HSE06 on r2SCAN geometries predicts that an In atom (neighbours O at 2.10, 2.12, 2.20 and 2.33 Å; nearest metal Zn at 3.15 Å; 2.35 Å from the defect) with the most spin in its sphere at an O vacancy holding one H (charge 0; as H on metal; the missing O was bonded to 1 In, 1 Ga and 1 Zn; nearest metals Ga at 1.9 Å, Zn at 2.3 Å, In at 2.3 Å, Zn at 2.7 Å and In at 3.2 Å) in low-density a-InGaZnO4 (ρ = 5.24 g/cm³) (remark: a learned potential made the glass; it may ionize in a larger cell; this form is never the stable one in HSE06) has an integrated s spin density within the atom's PAW sphere of 0.250 electrons, a p spin population ρ_p inside the atom's PAW sphere of 0.083 electrons and a d-orbital spin population in the atom's PAW sphere of 0.001 electrons.